PBEsol gives a Zn5S3Se2(010) slab [Imm2] (film thickness 9.7 Å) an E_vac − E_CBM of 3.8 eV.
PBEsol gives a HgZnS2(010) slab [Pna21] (film thickness 7.9 Å) an E_vac − E_CBM of 4.3 eV.
HSE06 predicts that a Na2HgSnSe4(100) slab [I-4] (film thickness 10.1 Å) has an E_vac − E_CBM of 3.4 eV.
HSE12 gives the (010) surface of BaHOCl [Pnma] (9.5 Å film) an E_vac − E_CBM of 0.9 eV.
HSE06+D3 gives a 2D sheet of ZrSnS3Se [Pmn21] (1 layer thick) (remark: doubtful) an E_vac − E_CBM of 6.0 eV.
HSE06 predicts that a HfZr2TiO8(010) slab [Imm2] (film thickness 10.1 Å) (remark: doubtful: a label or description may not fit the structure that was computed) has an E_vac − E_CBM of 4.5 eV.
PBEsol+D3(BJ) predicts that a Sr4SbTe2Cl(100) slab [I4/mmm] (film thickness 6.5 Å) has an E_vac − E_CBM of 1.9 eV.
PBEsol gives a 2D sheet of Ga6Te5Se (remark: doubtful) an E_vac − E_CBM of 3.6 eV.
HSE12s predicts that the (010) surface of Cs2TeO2F4 [C2/m] (9.4 Å film) has an E_vac − E_CBM of 2.2 eV.
In experiments on GaSe (phase not stated), the electron affinity is 3.35 eV. LDA gives a 2D sheet of 4H-GaSe (thickness of 2 layers) an E_vac − E_CBM of 4.1 eV.
r²SCAN gives a BaCaSn(010) slab [Pnma] (film thickness 10.5 Å) an E_vac − E_CBM of 2.3 eV.
r2SCAN+D3(BJ) gives the (11-20) surface of Ca2MgO3 [P-3m1] (4.9 Å film) an E_vac − E_CBM of 1.6 eV.
HSE06 predicts that a WVO4(010) slab [Pbcn] (film thickness 11.0 Å) (remark: not the ground state) has an E_vac − E_CBM of 4.7 eV.
PBEsol predicts that a CsZnInP2(100) slab [C2/m] (film thickness 13.3 Å) has an E_vac − E_CBM of 3.0 eV.
PBEsol predicts that a LiIO3(10-10) slab [P63] (film thickness 18.7 Å) has an E_vac − E_CBM of 3.0 eV.
PBEsol predicts that a 2D sheet of CaOCl has an E_vac − E_CBM of 4.3 eV.
HSEsol predicts that the (11-20) surface of Na3LuCl6 [R-3] (14.0 Å film) has an E_vac − E_CBM of 2.1 eV.
LDA predicts that a sheet of Mo4TeSe2S5 (remark: doubtful) has an E_vac − E_CBM of 4.1 eV.
HSE06 gives a SrZn2P2(11-20) slab [P-3m1] (film thickness 8.1 Å) an E_vac − E_CBM of 2.4 eV.
optB86b-vdW gives a 2D sheet of In2SeS [Imm2] (thickness of 2 layers) an E_vac − E_CBM of 4.8 eV.
HSE06 predicts that the (100) surface of FrLiZnPo2 [I-4m2] (4.6 Å film) has an E_vac − E_CBM of 2.9 eV.
HSE06 gives the (010) surface of RaCoN3 [C2/m] (4.5 Å film) an E_vac − E_CBM of 1.6 eV.
LDA predicts that a Rb2MnHgCl6(100) slab [Fm-3m] (film thickness 7.2 Å) (remark: not the ground state; doubtful: the run may have ended in a false, metastable or unconverged electronic or spin state) has an E_vac − E_CBM of 5.2 eV.
r²SCAN predicts that a Ga2Al5N7(001) slab [C2/m] (film thickness 12.8 Å) has an E_vac − E_CBM of 3.1 eV.
HSE06 predicts that a Ba2SbSnP(010) slab [P21/m] (film thickness 4.6 Å) has an E_vac − E_CBM of 3.1 eV.
rVV10 predicts that a 2D sheet of V2MnBr6 [C2/m] (1 layer thick) (remark: not the ground state) has an E_vac − E_CBM of 4.5 eV.
r2SCAN+D3(BJ) gives a 2D sheet of HfSnS4 [C2/c] (thickness of 2 layers) an E_vac − E_CBM of 5.7 eV.
PBEsol predicts that a RbAuSeS2(001) slab [C2/c] (film thickness 13.7 Å) has an E_vac − E_CBM of 3.4 eV.
r2SCAN+D3(BJ)-ATM predicts that a K2AuAgO4(010) slab [Amm2] (film thickness 4.3 Å) has an E_vac − E_CBM of 2.5 eV.
HSEsol predicts that a RhAsP(010) slab [P21/c] (film thickness 11.8 Å) has an E_vac − E_CBM of 5.0 eV.
HSE06 predicts that a K2MnGeF6(10-10) slab [R-3] (film thickness 3.5 Å) has an E_vac − E_CBM of 1.4 eV.
MS0 predicts that a Pb4S3Se(001) slab [Pmmn] (film thickness 16.8 Å) has an E_vac − E_CBM of 3.5 eV.